Simulation summary

## step H₂O* + Cl* → HCl* + OH* on the Ru/Si-terminated (110) facet of RuSi in the CsCl structure
rev-vdW-DF2 results
remark: not checked against measurements
reaction energy (each species adsorbed separately): 0.55 eV

## clean (0001) facet of Ru, reaction BuCN → C5H8N* + H* (by C-H scission; BuCN = pentanenitrile), 1.01 nm² cell
rev-vdW-DF2//r²SCAN+rVV10 results
remark: not checked against measurements
reaction energy (from the separated reactants to the adsorbed products): -1.96 eV

## Rh(111) with 1.0 Br per nm² on its terrace, etch step *Rh + *Br → RhBr(g) (the Rh is an adatom, and takes Br from the terrace), 0.99 nm² cell
r²SCAN+rVV10 results
remark: not checked against measurements; r2SCAN+rVV10's magnetism here may be an artefact
reaction energy (to the adsorbed products, before desorption): 0.00 eV

## reaction of Al(N(CH₃)₂)2* with TiF₄* to form Al(N(CH₃)₂)2F* and TiF₃* on Al-terminated Al₃Ti(110)
optB88-vdW//rev-vdW-DF2 results
remark: this method puts whole depositions too far uphill
reaction energy (each species adsorbed separately): 0.35 eV